Calculated properties

TiFe2In (P4/mmm), (1 1 0)-oriented surface, film 4.2 angstroms in thickness; GGA-PBEsol (remark: doubtful); avg. NN distance rNN 2.433 Å; film thickness measured between the outermost atomic centers 3.023 Å; shortest interatomic contact 2.333 Å